* MgTa2Pt9 in P4/mmm: r²SCAN absorption of a small sphere in water (400 to 700 nm) 6.8 μm²/μm³, absorption of a small sphere in water (700 to 1350 nm) 2.4 μm²/μm³
* NbPdSi in Pnma: r²SCAN absorption of a small sphere in water (400 to 700 nm) 13 μm²/μm³, absorption of a small sphere in water (700 to 1350 nm) 4.2 μm²/μm³
* Ba2ScO4 in I4/mmm: r²SCAN absorption of a small sphere in water (400 to 700 nm) 4.9 μm²/μm³, absorption of a small sphere in water (700 to 1350 nm) 16 μm²/μm³
* Pd8SbTe2 in C2/m: r²SCAN absorption of a small sphere in water (400 to 700 nm) 19 μm²/μm³, absorption of a small sphere in water (700 to 1350 nm) 4.6 μm²/μm³
* Co2AlSi in P4/mmm: r²SCAN absorption of a small sphere in water (400 to 700 nm) 13 μm²/μm³, absorption of a small sphere in water (700 to 1350 nm) 12 μm²/μm³
* Sr2AgZn3 in Imm2: r²SCAN absorption of a small sphere in water (400 to 700 nm) 33 μm²/μm³, absorption of a small sphere in water (700 to 1350 nm) 6.9 μm²/μm³
* TaVAl2 in I4/mmm: r²SCAN absorption of a small sphere in water (400 to 700 nm) 16 μm²/μm³, absorption of a small sphere in water (700 to 1350 nm) 4.9 μm²/μm³
* Y4ScIn2 in R-3m: r²SCAN absorption of a small sphere in water (400 to 700 nm) 19 μm²/μm³, absorption of a small sphere in water (700 to 1350 nm) 6.3 μm²/μm³
* SrTe3 in P4/mmm: r2SCAN+rVV10 absorption of a small sphere in water (400 to 700 nm) 76 μm²/μm³, absorption of a small sphere in water (700 to 1350 nm) 0.89 μm²/μm³
* WCrCoIr in Pmmm: r²SCAN absorption of a small sphere in water (400 to 700 nm) 7.4 μm²/μm³, absorption of a small sphere in water (700 to 1350 nm) 3.4 μm²/μm³
* ScRhAl in Imma: r²SCAN absorption of a small sphere in water (400 to 700 nm) 18 μm²/μm³, absorption of a small sphere in water (700 to 1350 nm) 6.1 μm²/μm³
* BaPt3Al5 in Cmcm: r²SCAN absorption of a small sphere in water (400 to 700 nm) 25 μm²/μm³, absorption of a small sphere in water (700 to 1350 nm) 4.6 μm²/μm³
* Ba2LaAu6 in P6/mmm: r²SCAN absorption of a small sphere in water (400 to 700 nm) 25 μm²/μm³, absorption of a small sphere in water (700 to 1350 nm) 9.3 μm²/μm³
* SrAgZnAl2 in Imm2: r²SCAN absorption of a small sphere in water (400 to 700 nm) 21 μm²/μm³, absorption of a small sphere in water (700 to 1350 nm) 5.6 μm²/μm³
* CaPd4Ag in F-43m: r²SCAN absorption of a small sphere in water (400 to 700 nm) 24 μm²/μm³, absorption of a small sphere in water (700 to 1350 nm) 5.0 μm²/μm³
* Ta2Nb5Ru in Pbam: r²SCAN absorption of a small sphere in water (400 to 700 nm) 12 μm²/μm³, absorption of a small sphere in water (700 to 1350 nm) 4.0 μm²/μm³